Simulation summary

Al2Au (space group Fm-3m), free-standing 1.1 nm thick (100) film, 7 atomic layers, both faces Al-terminated, 300 K, current along [011]; PBEsol on rescaled r²SCAN geometries (remark: not checked against measurements); width-normalized ballistic conductance at ΔEF = -0.2 eV 10.7 G₀/nm; width-normalized ballistic conductance at ΔEF = -0.1 eV 10.5 G₀/nm; width-normalized ballistic conductance at ΔEF = +0.1 eV 10.3 G₀/nm; width-normalized ballistic conductance at ΔEF = +0.2 eV 9.93 G₀/nm